| compound | space group | system | theory | result |
|---|---|---|---|---|
| orthorhombic CaMn2NP | Cmcm | - | PBEsol | D(E) averaged from about 0.2 eV below to about 0.2 eV above EF 0.657 states/eV per atom; near-EF spin polarization -18.47 %; VRH shear modulus G 86.97 GPa; Young's modulus E in the Hill approximation 223.5 GPa; maximum local spin moment 0.863 Bohr magnetons; Poisson's ratio (Voigt–Reuss–Hill average) 0.285 |
| trigonal InAlAsSb (11-20) | P3m1 | thickness t = 8.6 Å | HSE06 | computed bandgap 1.7 eV |